tetragonal GdMg₄Tl₃ intermetallic (P4/mmm) / r2SCAN / E_f -0.10 eV per atom
LuScCl3 (C2/m) / HSEsol / theoretical band gap Eg 1.13 eV